DFT results

formula, case, functional, remark, "ΔEa,app (covered − clean), with gas-phase reference states [eV]"
the reaction Ru(C2H5)Cp(CO)2* → RuCp(CO)2* + C2H5* on Ru(10-15) precovered with 1.8 (Cp) per nm², 1.69 nm² cell, optB88-vdW//rev-vdW-DF2, "the same calculation in rev-vdW-DF2 missed its lab check on clean surfaces' barriers; the barrier may be far too high, as the path may not begin at the reactant's lowest pose; it binds differently on the clean surface", 0.22
HCOOH* → CHOH* + O* on Ir(111) with 1.9 hfac ligands per nm² preadsorbed, "1.61 nm² cell, hfac: hexafluoroacetylacetonate", r²SCAN+rVV10//rev-vdW-DF2, the same calculation in rev-vdW-DF2 missed its lab check on clean surfaces' barriers; the clean surface's cell may differ in width, -0.10
the reaction Mo((CH3)3CN)2(N(CH3)2)2* → Mo((CH3)3CN)2(CH3NCH2)(N(CH3)2)* + H* on Mo(321) precovered with 5.4 Al per nm², 1.67 nm² cell, r²SCAN+rVV10//rev-vdW-DF2, the same calculation in rev-vdW-DF2 missed its lab check on clean surfaces' barriers; the clean surface's value is doubtful, 1.97
"N2O* → N2* + O* on Rh(111) with 2.5 nm⁻² of preadsorbed N,N'-dimethylacetamidinate", "1.57 nm² cell, Me-amd: N,N'-dimethylacetamidinate", RPBE//rev-vdW-DF2, the clean surface's cell may differ in width, -0.10